First-principles data

r2SCAN+rVV10 run on free-standing 1H-WS2 monolayer with one top-face S monovacancy and a single He atom on the sheet, translocation transition state (remark: within the noise) finished: imaginary vibrational frequency along the pathway with the membrane atoms frozen = 72 1/cm